Calculated properties

Within HSE, the Mg–Ca complex (Mg_Ga–Ca_Ga) in alpha-gallium mononitride (charge -1, spin 1/2, about Cs symmetry, nucleus: Ga with 4 N at 1.93 to 1.94 Å, 1.93 Å from the atom with the most spin, mean of 2 alike) (remark: the isotropic part lacks core polarization) is found to have an isotropic hyperfine parameter a(⁶⁹Ga) of -101 MHz and a ⁶⁹Ga anisotropic hyperfine parameter b (A∥ = a + 2b) of 0.95 MHz.
Within r²SCAN, a primary knock-on antimony atom in diantimony tritelluride (tetradymite-type host, struck atom bonded to 6 Te, 140-atom supercell, 0 K, lattice from r2SCAN+rVV10, kick about 3° from [101̄0], 42° from a neighbour bond, straight-line path 2.1 Å from the Te atom 2.4 Å ahead, one MD trajectory after a 9.95 eV recoil) (remark: not checked against measurements) is found to have an excess potential energy ΔE_pot over the pristine lattice at the trajectory's highest-energy snapshot of 7.41 eV.
Within transition-state theory on r2SCAN+rVV10, the reaction O-Sb(OEt)2* + H2O → O-Sb(OH)(OEt)* + EtOH (co-reactant's ligand exchange; following O-H* + Sb(OEt)3 → O-Sb(OEt)2* + EtOH; the grafted Sb is bonded to one O of the surface) on α-cristobalite SiO2(101) with 4.9 single silanols per nm² (1.63 nm² cell) (remark: this method missed its lab check on barriers; the products lie above the transition state) is found to have a log10 of the surface reaction rate constant in s⁻¹, starting from the adsorbed state, at 300 °C of 5.3 and a log10 of the surface reaction rate constant in s⁻¹, starting from the adsorbed state, at 400 °C of 6.4.
Within PBE0-D4//rev-vdW-DF2, gaseous OsC8H7O2 in the saturated vapor over solid Os2(C5H4Me)2(CO)4 (molecular crystal, SG P21/c, 2 f.u./primitive cell, hypothetical packing modeled on the Ru analog) (remark: the same calculation in rev-vdW-DF2 missed its lab check on differences between like compounds; melting and decomposition are ignored; this method overstates metal-organics' vapor pressures, on average over tenfold) is found to have a mole fraction at T(P_vap = 1 Torr) of 4.7e-07.
An ordered monolayer of the phosphonic acid C12H11O3P (R-PO(OH)2 → RPO3H* + ½ H2, R = biphenyl-4-yl) on (111) face of bare nickel (surface density 3.85 molecules per nm², 2 in each cell) was studied in BEEF-vdW on rev-vdW-DF2 geometries (remark: not checked against measurements; uncertain by about 0.2 μB), where its ΔM_spin of the FM slab upon adsorption equals 0.2 μB per molecule.
An O atom (bonded to 2 Ga and 1 Zn; 3.80 Å from the defect) at an O vacancy (charge +2; the missing O was bonded to 2 Ga and 1 Zn; nearest metals Ga at 1.9 Å, Zn at 2.3 Å, Ga at 2.6 Å, Zn at 3.2 Å and Zn at 3.2 Å) in non-crystalline In–Ga–Zn oxide with [In]:[Ga]:[Zn] = 1:2:1 was studied in r²SCAN (remark: such values missed their lab check; a learned potential made the glass), where its ¹⁷O quadrupole coupling C_Q (eQV_zz/h) equals 4.58 MHz and its electric-field-gradient (EFG) asymmetry η equals 0.72.
Within ωB97M-V/SMD//B3LYP-D4, the wet-etch step in which aqueous H₂O₂ breaks the W-O bond of the WO₃ cluster model WO₂(OH)-OWO₂OH while keeping its own O-O bond (with 3 extra explicit water molecules and 1 M etchant, route where the new group first attaches to the metal) (remark: this method missed its lab check; includes the metal's uptake of water; the metal may hold too few waters; forms with a further bridge, which can be much lower, were left out) is found to have a ΔG of TS1 for W-O bond formation at 25 °C with respect to the separate reactants of -21.2 kJ/mol, a Gibbs free energy at 25 °C of intermediate Int1 (after the metal binds a new ligand other than water, before bond cleavage) referenced to the infinitely separated reactants of -37.0 kJ/mol, a Gibbs energy ΔG of transition state 2 (transfer of hydrogen) relative to the infinitely separated reactants at 25 °C of -8.0 kJ/mol, a G(INT2) − G(separated reactants) at 25 °C (bond intact, new non-aqua ligand on the metal) of -31.7 kJ/mol and a Gibbs energy ΔG at 25 °C of transition state 3 (tungsten–oxygen bond cleavage accompanied by hydrogen transfer) referenced to infinitely separated reactants of -13.6 kJ/mol.
Within TASK, N replacing O near the interface of an amorphous HfO₂ layer on amorphous In₂O₃ (5.5 Å into the a-In₂O₃ from interface 1) (remark: one site in one model; shallow levels aren't counted; includes a wider rearrangement of the stack; a more oxidized form may be more stable) is found to have a stable charge state across the a-In₂O₃ band gap of 5 e.